ZrNbMoB6 (zirconium niobium molybdenum boride) (R-3m); PBE; formation enthalpy: -0.72 eV/atom
PrDyRh2 intermetallic (Fm-3m); PBE (remark: 4f moments left out); net magnetic moment μ: 0.00 μB per atom